In3Ti2Zr2 (space group Cmmm, No. 65) by DFT (r2SCAN) -> mean atoms-in-molecules (AIM) charge on Zr 0.78 e, mean atoms-in-molecules (AIM) charge on Ti 0.65 e, mean atoms-in-molecules (AIM) charge on In -0.96 e
Cr10SrO15 (space group Cmce, No. 64) by r²SCAN+U -> mean atoms-in-molecules (AIM) charge on Sr 1.70 e, mean atoms-in-molecules (AIM) charge on Cr 1.77 e, mean atoms-in-molecules (AIM) charge on O -1.29 e
CaAgSF (space group P4/nmm) by DFT (r2SCAN) -> mean atoms-in-molecules (AIM) charge on Ag 0.30 e, mean atoms-in-molecules (AIM) charge on Ca 1.64 e, mean atoms-in-molecules (AIM) charge on S -1.08 e, mean atoms-in-molecules (AIM) charge on F -0.86 e
PdNi3Rb2F12 (space group R-3m, No. 166) by r²SCAN+U -> mean atoms-in-molecules (AIM) charge on Rb 0.94 e, mean atoms-in-molecules (AIM) charge on Ni 1.52 e, mean atoms-in-molecules (AIM) charge on Pd 1.86 e, mean atoms-in-molecules (AIM) charge on F -0.69 e
Co2La2O7 (space group I-4, No. 82) by r²SCAN+U -> mean atoms-in-molecules (AIM) charge on La 2.15 e, mean atoms-in-molecules (AIM) charge on Co 1.76 e, mean atoms-in-molecules (AIM) charge on O -1.12 e
Pb2Rb2CsF7 (space group C2/m, No. 12) by DFT (r2SCAN) -> mean atoms-in-molecules (AIM) charge on Cs 0.92 e, mean atoms-in-molecules (AIM) charge on Rb 0.90 e, mean atoms-in-molecules (AIM) charge on Pb 1.56 e, mean atoms-in-molecules (AIM) charge on F -0.83 e
CaMnSe2O8 (space group I-4m2, No. 119) by r²SCAN+U -> mean atoms-in-molecules (AIM) charge on Ca 1.66 e, mean atoms-in-molecules (AIM) charge on Mn 1.67 e, mean atoms-in-molecules (AIM) charge on Se 2.99 e, mean atoms-in-molecules (AIM) charge on O -1.16 e
HgPbBr4 (space group C2/m, No. 12) by r²SCAN+rVV10 -> mean atoms-in-molecules (AIM) charge on Pb 1.18 e, mean atoms-in-molecules (AIM) charge on Hg 0.77 e, mean atoms-in-molecules (AIM) charge on Br -0.49 e
V2CuAgO6 (space group C2/c, No. 15) by DFT (r2SCAN) -> mean atoms-in-molecules (AIM) charge on Ag 0.80 e, mean atoms-in-molecules (AIM) charge on Cu 0.95 e, mean atoms-in-molecules (AIM) charge on V 2.24 e, mean atoms-in-molecules (AIM) charge on O -1.04 e
Ca2CuO2Br (space group R-3m) by DFT (r2SCAN) -> mean atoms-in-molecules (AIM) charge on Ca 1.56 e, mean atoms-in-molecules (AIM) charge on Cu 0.45 e, mean atoms-in-molecules (AIM) charge on O -1.38 e, mean atoms-in-molecules (AIM) charge on Br -0.81 e
HfTi3Ru2 (space group P4/mmm) by DFT (r2SCAN) -> mean atoms-in-molecules (AIM) charge on Hf -0.24 e, mean atoms-in-molecules (AIM) charge on Ti 1.14 e, mean atoms-in-molecules (AIM) charge on Ru -1.59 e
Mg4NbPd5 (space group P4/mmm) by DFT (r2SCAN) -> mean atoms-in-molecules (AIM) charge on Mg 1.57 e, mean atoms-in-molecules (AIM) charge on Nb 1.03 e, mean atoms-in-molecules (AIM) charge on Pd -1.47 e